HSE06 on r2SCAN geometries run on amorphous oxide of In and Zn in the atomic ratio 1:2, Zn atom (bonded to 4 O at 1.96 to 1.99 Å), defect-free, quenched sample 4 (remark: such values missed their lab check; a learned potential made the glass) finished: C_Q (e²qQ/h) of ⁶⁷Zn = -10.6 MHz
LAK on r2SCAN geometries run on amorphous In-Ga-Zn oxide (In:Ga:Zn = 1:1:2), Zn atom (bonded to 4 O; 3.31 Å from the defect) at an O vacancy with one H 3.1 Å away (charge -1; as H on metal; the missing O was bonded to 1 In, 1 Ga and 2 Zn; the metals nearest to the vacant site are In at 1.7 Å, In at 2.1 Å, Zn at 2.2 Å, Ga at 2.7 Å and Zn at 3.2 Å) (remark: such values missed their lab check; a learned potential made the glass; metals trap two of the electrons, and in HSE06 such forms are almost never as stable as charge +1; includes a lasting rearrangement of the glass) finished: C_Q (e²qQ/h) of ⁶⁷Zn = 18.0 MHz
r2SCAN run on amorphous In-Zn oxide (In:Zn = 1:3), Zn atom (bonded to 4 O; to 5 O without the defect; 1.95 Å from the defect) at an O vacancy (charge +2; the missing O was bonded to 4 Zn; nearest metals Zn at 1.8 Å, Zn at 1.9 Å, Zn at 2.0 Å, Zn at 2.1 Å and Zn at 3.0 Å) (remark: such values missed their lab check; a learned potential made the glass) finished: C_Q (e²qQ/h) of ⁶⁷Zn = -17.6 MHz, quadrupole asymmetry parameter η = 0.68
LAK on r2SCAN geometries run on amorphous oxide of Ga and Zn in the atomic ratio 1:1, Zn atom (bonded to 4 O; 3.96 Å from the defect) at an O vacancy (charge 0; the missing O was bonded to 2 Ga and 1 Zn; nearest metals Ga at 1.4 Å, Zn at 1.9 Å, Ga at 2.0 Å, Ga at 3.3 Å and Ga at 3.4 Å) (remark: such values missed their lab check; a learned potential made the glass) finished: C_Q (e²qQ/h) of ⁶⁷Zn = -26.0 MHz
LAK on r2SCAN geometries run on amorphous Ga-Zn oxide (Ga:Zn = 1:5), Zn atom (bonded to 5 O; 3.92 Å from the defect) at an O vacancy (charge +2; the missing O was bonded to 4 Zn; nearest metals Zn at 2.1 Å, Zn at 2.4 Å, Zn at 2.6 Å, Zn at 3.0 Å and Ga at 3.2 Å) (remark: such values missed their lab check; a learned potential made the glass; includes a lasting rearrangement of the glass) finished: C_Q (e²qQ/h) of ⁶⁷Zn = -15.4 MHz
r2SCAN run on amorphous InGaZnO_x (In/Ga/Zn molar ratio 2/1/3), Zn atom (bonded to 4 O at 1.86 to 2.09 Å), defect-free, quenched sample 3 (remark: such values missed their lab check; a learned potential made the glass) finished: C_Q (e²qQ/h) of ⁶⁷Zn = -27.7 MHz, quadrupole asymmetry parameter η = 0.49
r2SCAN run on amorphous InGaZnO_x (In/Ga/Zn molar ratio 3/1/2), Zn atom (bonded to 6 O; 3.48 Å from the defect) at an O vacancy holding one H (charge -1; as H on metal; the missing O was bonded to 1 In and 2 Zn; nearest metals Zn at 1.8 Å, In at 1.9 Å, Zn at 1.9 Å, In at 3.1 Å and Ga at 3.5 Å) (remark: such values missed their lab check; a learned potential made the glass; it may ionize in a larger cell; metals trap two of the electrons, and in HSE06 such forms are almost never as stable as charge +1; the sign means little, as η is near 1) finished: C_Q (e²qQ/h) of ⁶⁷Zn = -9.1 MHz, quadrupole asymmetry parameter η = 0.94
HSE06 on r2SCAN geometries run on amorphous oxide of In and Zn in the atomic ratio 1:5, Zn atom (bonded to 4 O at 1.96 to 2.04 Å) (the higher in coupling of 2 such), defect-free, quenched sample 3 (remark: such values missed their lab check; a learned potential made the glass) finished: C_Q (e²qQ/h) of ⁶⁷Zn = 17.5 MHz
r2SCAN run on amorphous oxide of Ga and Zn in the atomic ratio 2:1, Zn atom (bonded to 4 O at 1.96 to 2.06 Å), defect-free, quenched sample 7 (remark: such values missed their lab check; a learned potential made the glass) finished: C_Q (e²qQ/h) of ⁶⁷Zn = 14.1 MHz, quadrupole asymmetry parameter η = 0.09
HSE06 on r2SCAN geometries run on amorphous oxide of Ga and Zn in the atomic ratio 1:2, Zn atom (bonded to 4 O; 3.85 Å from the defect) at an O vacancy holding one H (charge -1; as H on metal; the missing O was bonded to 1 Ga and 3 Zn; nearest metals Zn at 1.7 Å, Ga at 1.9 Å, Zn at 1.9 Å, Zn at 2.0 Å and Zn at 3.5 Å) (remark: such values missed their lab check; a learned potential made the glass; it may ionize in a larger cell; metals trap two of the electrons, and in HSE06 such forms are almost never as stable as charge +1; the sign means little, as η is near 1) finished: C_Q (e²qQ/h) of ⁶⁷Zn = -40.7 MHz
r2SCAN run on amorphous InGaZnO_x (In/Ga/Zn molar ratio 1/3/2), Zn atom (neighbours O at 1.93, 1.94, 1.97 and 2.03 Å; nearest metal Ga at 2.83 Å; 3.93 Å from the defect) at interstitial H (charge +1; as a hydroxyl; nearest metals Ga at 2.4 Å, In at 2.5 Å, In at 2.5 Å, Zn at 2.7 Å and Ga at 2.9 Å) (remark: such values missed their lab check; a learned potential made the glass) finished: C_Q (e²qQ/h) of ⁶⁷Zn = 16.1 MHz, quadrupole asymmetry parameter η = 0.66
HSE06 on r2SCAN geometries run on a-InGaZnO4 model prepared by cooling at 3 K/ps, Zn atom (bonded to 4 O at 1.95 to 2.13 Å), defect-free, quenched sample 6 (remark: such values missed their lab check; a learned potential made the glass) finished: C_Q (e²qQ/h) of ⁶⁷Zn = -19.4 MHz
HSE06 on r2SCAN geometries run on amorphous oxide of In and Zn in the atomic ratio 1:1, Zn atom (bonded to 4 O; 3.99 Å from the defect) at interstitial H (charge -1; as a hydroxyl; nearest metals Zn at 2.4 Å, Zn at 2.5 Å, Zn at 2.6 Å, Zn at 2.8 Å and In at 3.3 Å) (remark: such values missed their lab check; a learned potential made the glass; it may ionize in a larger cell; metals trap two of the electrons, and in HSE06 such forms are almost never as stable as charge +1) finished: C_Q (e²qQ/h) of ⁶⁷Zn = 36.8 MHz
LAK on r2SCAN geometries run on amorphous oxide of In and Zn in the atomic ratio 5:1, Zn atom (bonded to 4 O; 3.39 Å from the defect) at an O vacancy holding one H (charge +1; as H on metal; the missing O was bonded to 3 In; nearest metals In at 1.9 Å, In at 2.0 Å, In at 2.1 Å, Zn at 3.5 Å and In at 3.5 Å) (remark: such values missed their lab check; a learned potential made the glass) finished: C_Q (e²qQ/h) of ⁶⁷Zn = -24.2 MHz
LAK on r2SCAN geometries run on amorphous InGaZnO_x (In/Ga/Zn molar ratio 5/1/6), Zn atom (bonded to 4 O; 2.04 Å from the defect) at an O vacancy (charge 0; the missing O was bonded to 2 In and 2 Zn; nearest metals In at 1.8 Å, In at 1.9 Å, Zn at 2.0 Å, Zn at 2.6 Å and Ga at 3.7 Å) (remark: such values missed their lab check; a learned potential made the glass) finished: C_Q (e²qQ/h) of ⁶⁷Zn = -24.0 MHz
r2SCAN run on amorphous InGaZnO_x (In/Ga/Zn molar ratio 1/4/1), Zn atom (bonded to 5 O; 3.50 Å from the defect) at an O vacancy holding two H (charge +2; as one H on metal and a hydroxyl; the missing O was bonded to 1 In, 1 Ga and 1 Zn; nearest metals Ga at 2.1 Å, Zn at 2.2 Å, In at 2.7 Å, Ga at 2.8 Å and Zn at 3.1 Å) (remark: such values missed their lab check; a learned potential made the glass; the sign means little, as η is near 1) finished: C_Q (e²qQ/h) of ⁶⁷Zn = -12.1 MHz, quadrupole asymmetry parameter η = 0.94
r2SCAN run on amorphous oxide of In and Zn in the atomic ratio 2:1, Zn atom (bonded to 4 O at 1.88 to 1.99 Å), defect-free, quenched sample 7 (remark: such values missed their lab check; a learned potential made the glass) finished: C_Q (e²qQ/h) of ⁶⁷Zn = -21.6 MHz, quadrupole asymmetry parameter η = 0.72
LAK on r2SCAN geometries run on amorphous InGaZnO_x (In/Ga/Zn molar ratio 2/3/1), Zn atom (bonded to 4 O; 3.35 Å from the defect) at interstitial H (charge +1; as a hydroxyl; nearest metals Ga at 2.5 Å, In at 2.6 Å, Zn at 2.7 Å, In at 2.8 Å and Ga at 2.8 Å) (remark: such values missed their lab check; a learned potential made the glass; the sign means little, as η is near 1) finished: C_Q (e²qQ/h) of ⁶⁷Zn = -11.6 MHz
LAK on r2SCAN geometries run on amorphous InGaZnO_x (In/Ga/Zn molar ratio 1/3/6), Zn atom (bonded to 4 O; 3.62 Å from the defect) at interstitial H (charge +1; as a hydroxyl; nearest metals Ga at 2.4 Å, Ga at 2.5 Å, Zn at 2.8 Å, In at 3.4 Å and Zn at 3.5 Å) (remark: such values missed their lab check; a learned potential made the glass) finished: C_Q (e²qQ/h) of ⁶⁷Zn = -18.4 MHz
r2SCAN run on amorphous InGaZnO_x (In/Ga/Zn molar ratio 1/2/1), Zn atom (bonded to 4 O; 2.90 Å from the defect) at interstitial H (charge +1; as a hydroxyl; nearest metals Zn at 2.4 Å, Ga at 2.5 Å, In at 2.7 Å, Zn at 2.8 Å and Zn at 2.9 Å) (remark: such values missed their lab check; a learned potential made the glass) finished: C_Q (e²qQ/h) of ⁶⁷Zn = -24.1 MHz, quadrupole asymmetry parameter η = 0.26